Simulation summary

When Ta2Ru4CoNi in P4/mmm (-2% uniaxial strain along [001]) is calculated with HSE06, the theoretical band gap is 0.00 eV.

When cubic BaO3Ti is calculated with HSE06, the theoretical band gap is 3.25 eV. Experimentally, BaO3Ti (Pm-3m) has a band gap of 3.41 eV (thermal gap from high-temperature equilibrium conductivity (above 600 C), conductivity minimum vs PO2).